First-principles data

Q: What does PBEsol give for Ni6SiGe (P4/mmm, No. 123) (+2% uniaxial strain along [100])?
A: The volume is 11 Å³ per atom.

Task: estimate the PET-MAD-S 1.6+D3(BJ) (machine-learned potential) result for Ga3Se2S (P3m1, No. 156) (at 4 GPa).
Answer: volume 21 Å³ per atom

Q: What does r2SCAN+rVV10 give for CaNiPt3S5O3 (Cm) (remark: not the ground state)?
A: The volume is 18 Å³ per atom.

Task: estimate the r2SCAN result for Sr4RhAg3 (R-3m, No. 166).
Answer: volume 28 Å³ per atom

Task: estimate the vdW-DF3-opt2 result for In4Al2N5P (P3m1, No. 156).
Answer: volume 15 Å³ per atom

Q: What does SevenNet-l3i5 (machine-learned potential) give for Ga4P2AsSb (P3m1, No. 156)?
A: The volume is 23 Å³ per atom.

Task: estimate the HSE06 result for Cu4GeSb3 (Pm-3m, No. 221).
Answer: volume 19 Å³ per atom

Task: estimate the GFN1-xTB (tight binding) result for GaB3NP3 (Pm, No. 6).
Answer: volume 13 Å³ per atom